DFT results

Pb$_4$Se$_7$TeZn$_4$ (space group #156) was studied in DFT (PBEsol), where its V/N equals 29 Å3/atom.